DFT results

With LAK on r²SCAN geometries, we obtain for an O atom (bonded to 2 In, 1 Ga and 1 Zn; 3.49 Å from the defect) at interstitial H (charge -1; as a hydroxyl; nearest metals In at 2.5 Å, Zn at 2.6 Å, In at 2.7 Å, In at 2.7 Å and Zn at 2.8 Å) in non-crystalline In–Ga–Zn oxide with [In]:[Ga]:[Zn] = 1:2:1 (remark: such values missed their lab check; a learned potential made the glass; it may ionize in a larger cell; metals trap two of the electrons, and in HSE06 such forms are almost never as stable as charge +1; includes a lasting rearrangement of the glass; the sign means little, as η is near 1) an oxygen-17 quadrupolar coupling C_Q of 2.46 MHz.

Calculations on the reaction O(surface) + F2(g) → 2 F(surface) + 1/2 O2(g) on (001) face of fluorinated anatase TiO2 (terminal F: 4.7 per nm²) after 4.7 O per nm² were each replaced by 2 F atoms (in-plane supercell area: 1.28 nm2) with r²SCAN+rVV10 (remark: not checked against measurements; a rebuilt layer, which a real surface needn't reach) yield an average ΔE of reaction over the coverage range from zero to the present coverage of -4.65 eV.

With PBEsol, we obtain for Zn/Si co-doped rocksalt Al0.67Sc0.33N with 8.33% Zn and 8.33% Si on the cation sites (stress-free, Al24Sc16Si4Zn4N48 SQS supercell, one configuration) (remark: the same calculation in r2SCAN+rVV10 missed its lab check) a ΔE vs. wurtzite (B4) of 108.3 meV per formula unit.

With RPBE, we obtain for Si diffusion along the Σ3 (112)[1-10] symmetric tilt grain boundary in fcc Rh (remark: the same calculation in r2SCAN missed its lab check) a segregation energy relative to the most stable site in bulk Rh (negative = favourable) of -0.40 eV.